When Mo2S2SeTe [#156] (ε_[11-20] = +2%, uniaxial) is calculated with GW (G₀W₀@PBE), the calculated band gap is 0.64 eV.
We ran DFT-LDA on ice VIII (H2O) [I41/amd] (-1% biaxial strain in the (001) plane) and found that its calculated E_g^dir is 5.446 eV. Measurements on unstrained H2O (ice, P63/mmc) find an optical gap of 7.4 eV (ultraviolet absorption edge).
When ZrHfSiO6 [#156] is calculated with MACE-MPA-0 (machine-learned potential), the formation enthalpy is -2.96 eV per atom.
When Nb3TaAs2P2 [#25] (ε_[001] = +1.2%, uniaxial) is calculated with optB88-vdW, the electronic density of states near the Fermi level (within about 0.2 eV) is 0.175 states/eV per atom.
When D022 TaPd3 [I4/mmm] is calculated with DFT-LDA, the electronic density of states near the Fermi level (within about 0.2 eV) is 0.378 states/eV per atom and the mean carrier speed at the Fermi energy is 5.123 10⁵ m/s.
We ran r2SCAN meta-GGA on SnTiSrBaO6 [#25] and found that its formation enthalpy is -2.94 eV per atom.
When barium titanium tin oxide (Ba3Ti2SnO9) [#65] is calculated with PBE+U, the calculated E_g^dir is 2.892 eV.
We ran DFT (PBEsol) on strontium titanium ruthenium oxide (Sr2TiRuO6) [#123] (+3.6% (100) biaxial strain) (remark: doubtful) and found that its E_strained − E_unstrained is 27.56 meV atom⁻¹ and its mean biaxial stress (tension positive) is 10.36 GPa.
When potassium scandium zirconium oxide (KScZr2O6) [#38] is calculated with HSEsol, the calculated E_g^dir is 5.584 eV.
When indium gallium sulfide (InGaS2) [#140] (initialized in the P4/ncc phase) is calculated with rev-vdW-DF2, the formation enthalpy is -0.68 eV per atom.
When cadmium bismuth bromide (Cd2BiBr) [#166] (under an applied pressure of 2 GPa) is calculated with DFT (PBE), the unit cell dimension a is 4.306 Å, the c-axis lattice parameter is 21.54 Å, the crystallographic density D_x is 7.399 g/cm3, the ⟨d_NN⟩ is 3.035 Å and the mean bond length between the Cd site and its 6 nearest neighbours is 3.068 Å.
When Ga3PO7 [#160] (+1% (0001) biaxial strain) is calculated with PET-OMAD-S (machine-learned potential), the E_strained − E_unstrained is 1.616 meV atom⁻¹ and the mean biaxial stress (tension positive) is 2.267 GPa.